Simulation summary

DFT-PBEsol gives NbVO5 in Cm (-1.2% biaxial strain in the (001) plane) a strain energy per atom of 4.204 meV atom⁻¹ and an average in-plane normal stress (+ tensile, − compressive) of -4.071 GPa.